First-principles data

Pd2O2F3 in C2/c by r²SCAN => Pd a-axis RMS displacement at 298 K 0.070 Å, rms displacement of Pd along the b axis at 298 K 0.071 Å, rms displacement of Pd along c at 298 K 0.068 Å, O a-axis RMS displacement at 298 K 0.085 Å, rms displacement of O along the b axis at 298 K 0.088 Å, rms displacement of O along c at 298 K 0.085 Å
PdAuBi2 in P-3m1 by r²SCAN => phonon energy at which the cumulative resistivity at 77 K reaches 50% of its total 6.7 meV
Ba4AgSb3O12 in Im-3m, no. 229, electrons by r2SCAN + SOC (remark: The undoped crystal's own electrons and holes change the coefficient by 10 μV/K or more up to 10¹⁸ per cm³ at 600 K and up to 10¹⁹ at 900 K, and the second set's often at heavier doping and lower temperature too. Those values hang on the gap, and on giving electrons and holes the same relaxation time. r2SCAN usually makes a gap too narrow. HSE06 gives these bands a gap of 1.23 eV) => (PF/τ)_max (300 K) 2.1 ×10¹⁰ W/(m K² s), (PF/τ)_max (600 K) 5.9 ×10¹⁰ W/(m K² s), (PF/τ)_max (900 K) 10 ×10¹⁰ W/(m K² s)
CuNiSbS3 in P212121 by r2SCAN + SOC (remark: The undoped crystal's own electrons and holes change the coefficient by 10 μV/K or more up to 10¹⁹ per cm³ at 600 K and up to 10²⁰ at 900 K, and the second set's often at heavier doping and lower temperature too. Those values hang on the gap, and on giving electrons and holes the same relaxation time. r2SCAN usually makes a gap too narrow. HSE06 gives these bands a gap of 1.39 eV) => intrinsic carrier density at 300 K 4.4e+15 per cm³, intrinsic carrier density at 600 K 2.4e+18 per cm³, intrinsic carrier density at 900 K 2.9e+19 per cm³
PbGaO(BO3) in Pnma, no. 62, holes by HSE06 + SOC => Seebeck coefficient S at T = 300 K and doping concentration 1e+18 cm⁻³ 619 μV/K, Seebeck coefficient S at T = 300 K and doping concentration 1e+19 cm⁻³ 421 μV/K, Seebeck coefficient S at T = 300 K and doping concentration 1e+20 cm⁻³ 225 μV/K, Seebeck coefficient S at T = 300 K and doping concentration 1e+21 cm⁻³ 61 μV/K
SbO(AsO4) in C2/c, no. 15, temp. 300 K by r²SCAN => phonon frequency at which cumulative κ_lat reaches 50% of the total 62 1/cm, phonon frequency at which cumulative κ_lat reaches 90% of the total 156 1/cm
CrMo2Se2S4 in R3m, no. 160 by r2SCAN+rVV10 => averaged Cr self-IFC 234 N/m, averaged Mo self-IFC 404 N/m, averaged Se self-IFC 149 N/m, averaged S self-IFC 204 N/m
Zr7S12 in P-1, no. 2, Zr 3d core level, reference: zirconium, in space group 194 by r²SCAN => BE relative to E_F 180.19 eV, BE shift 1.39 eV, core-level shift excluding final-state screening 1.40 eV, screening correction to the initial-state core-level shift -0.01 eV